Relaxed structures from a DFT study of MgZnO2 (Pmc21) with In on 6.25% of the Zn sites (1.3×10²¹ cm⁻³); ordered alloy, periodic array of neutral dopants, at the undoped r2SCAN lattice

They can include metastable forms, forms that only their symmetry keeps from distorting, and reference structures, such as a clean host or a free molecule. Many lattices were held, and may come from another functional.

A doped cell (1 In, 16 Mg, 32 O and 15 Zn atoms), relaxed in r2SCAN on the undoped crystal's lattice:
64
Lattice="6.5291 5.614 5.1527 -6.5291 -5.614 5.1527 6.5291 -5.614 -5.1527" pbc="T T T"
Mg 3.267 -6.563 -2.577
Zn 4.845 -3.739 -2.584
In 8.162 -3.748 -2.54
O 3.25 -4.702 -1.966
O 6.448 -4.753 -1.923
Zn 1.633 -7.441 -0.046
Mg 0.011 -4.648 0
Mg 3.256 -4.648 -0.001
Zn 1.633 -1.866 0.01
Zn 4.9 -1.867 -0.001
Mg 6.495 -4.689 0.064
Zn 8.162 -1.825 0.061
O 1.633 -9.375 0.512
O 8.162 -3.754 0.515
O 0.009 -6.522 0.606
O 3.257 -6.522 0.605
O 1.633 -3.746 0.597
O 4.882 -3.744 0.591
O -0.001 -0.907 0.603
O 3.267 -0.907 0.603
O 6.518 -0.899 0.609
O 9.806 -0.9 0.609
Zn 8.162 -3.748 2.54
Mg -0.027 -6.51 2.573
Mg 3.293 -6.51 2.572
Zn -1.633 -3.738 2.574
Zn 1.633 -3.736 2.583
Zn 4.898 -3.738 2.574
Mg -0.027 -1.004 2.57
Mg 3.292 -1.003 2.57
Mg 6.528 -0.948 2.575
Zn 4.95 1.875 2.57
Zn 8.162 1.87 2.575
O -3.269 -4.712 3.13
O 6.535 -4.712 3.128
O 8.162 -1.868 3.129
O -1.62 -7.476 3.161
O 1.633 -7.371 3.187
O -0.004 -4.666 3.193
O 3.27 -4.666 3.193
O -1.654 -1.871 3.173
O 4.92 -1.871 3.173
O 1.633 -1.845 3.158
O 3.347 0.861 3.229
O 6.545 0.912 3.187
Mg -3.241 -4.678 5.09
Mg 6.508 -4.678 5.089
Zn 1.633 -1.871 5.148
Mg 0 -4.643 5.159
Mg 3.266 -4.643 5.159
Zn -1.644 -1.873 5.158
Zn 4.91 -1.873 5.158
Mg 3.3 0.925 5.215
Zn 4.895 3.747 5.151
O -1.648 -3.759 5.74
O 4.915 -3.759 5.74
O 1.633 -3.75 5.743
O 4.914 1.87 5.743
O -0.005 -0.946 5.768
O 3.271 -0.945 5.769
Mg 0.005 -0.983 7.73
Mg 3.261 -0.982 7.73
O -1.644 -1.862 8.313
O 1.633 -1.87 8.329
